First-principles data

| formula | system | method | remark | result |
|---|---|---|---|---|
| a-HfO2 slab with 6.7 surface OH per nm² | reaction O-H* + Hf(MeCp)2Me2 → O-Hf(MeCp)2Me* + CH4 (Hf(MeCp)2Me2 = dimethylbis(methylcyclopentadienyl)hafnium) at a full inhibitor layer of acetic acid (bound by AcOH + OH* → C2H3O2* + H2O; 6.7 per nm²), less one molecule per cell,, 1.19 nm² surface unit cell, gas-phase pressure of 10 Pa | transition-state theory on HSE06-D3(BJ)//r2SCAN+rVV10 | not checked against measurements; a surface atom is drawn up, over an unknown barrier; an unconfirmed saddle; one patch of a glass that a learned potential made; with estimated vibrations | Arrhenius activation energy of the reaction from the adsorbed state (250 °C) 1.52 eV; log10 of the rate constant of the reaction from the adsorbed state in s⁻¹ (250 °C) -2.3; log10 of the reverse rate constant in s⁻¹ (250 °C) -11.9; log10 of the reaction probability per collision (250 °C) -13.7 |
| bare Ru(0001) | reaction [C4H10O3P]H* + MoCl5 → [C4H10O3P]MoCl4* + HCl at a full inhibitor layer of butylphosphonic acid (bound by BuPO3H2 → PC4H10O3* + ½ H2; 5.7 per nm²), 1.57 nm² cell, gas at 10 Pa | transition-state theory on optB88-vdW//r2SCAN+rVV10 | not checked against measurements; each molecule is taken to wait as the bound ion; from a constrained structure, not a true saddle; the adsorbed precursor is ionized, so this holds only at about one per cell; the reference layer relaxed to a lower form; with estimated vibrations | Arrhenius activation energy of the reaction from the adsorbed state (400 °C) 4.36 eV; log10 of the rate constant of the reaction from the adsorbed state in s⁻¹ (400 °C) -21.2 |